compound	space group	functional	remark	result
ZnAlGeN₃	No. 166	DFT (r2SCAN)	-	volume 10.3 Å³ per atom
LuFe₂SiC	No. 63	DFT (r2SCAN)	-	compression modulus 149 GPa
Ga₇C	No. 2	DFT (r2SCAN)	-	magnetization M 0.00 μB per atom
BaLa₅Ir₃	No. 156	DFT (r2SCAN)	-	volume 34.6 Å³ per atom
(11-1)-oriented K₈Ti₉Te₁₈ surface	No. 8	r²SCAN+rVV10	-	E_surf 0.40 J/m²
Co₂FeSe₃	No. 11	r²SCAN+rVV10	-	maximum on-site magnetic moment 3.22 μ_B; spontaneous magnetization 0.00 T; magnetic energy difference ΔE = E_other − EFM (lowest-energy other order) -164 meV per magnetic atom
SnF₄	No. 139	r²SCAN+rVV10	-	magnetization M 0.00 μB per atom
Pt₂SnVSe₆	No. 31	r²SCAN+rVV10	the magnetic order is undecided	maximum on-site magnetic moment 1.61 μ_B; spontaneous magnetization 0.07 T; absolute value of the spin polarization at EF 54 %; magnetic energy difference ΔE = E_other − EFM (lowest-energy other order) 0.0 meV per magnetic atom
zircon-type HoVO₄	-	DFT (r2SCAN)	4f moments left out	magnetization M 0.00 μB per atom
SrCaMoO₅	No. 33	DFT (r2SCAN)	-	ΔHf -2.82 eV/atom
InTaS₄	No. 1	r²SCAN+rVV10	-	mass per unit volume 5.20 g/cm³; decomposition energy (negative if stable) 47 meV atom⁻¹; atomization energy per atom 4.78 eV/atom; DOS(EF) 0.11 per eV per atom
CaPtOF₂	No. 14	DFT (r2SCAN)	-	ΔHf -2.65 eV/atom
Sc2Ge2NF13	P-1	hybrid DFT (HSE06)	-	theoretical Eg (direct) 3.25 eV; theoretical E_gap with SO coupling 3.25 eV
NbV₃Cr₄Al₄	No. 164	DFT (r2SCAN)	-	ΔHf -0.22 eV/atom
PdAs2S4	P21/c	r²SCAN+rVV10	-	volume 21.9 Å³ per atom
MnInAs	No. 129	DFT (r2SCAN)	-	mass per unit volume 5.71 g/cm³; decomposition energy (negative if stable) 112 meV atom⁻¹; atomization energy per atom 3.05 eV/atom; DOS(EF) 0.20 per eV per atom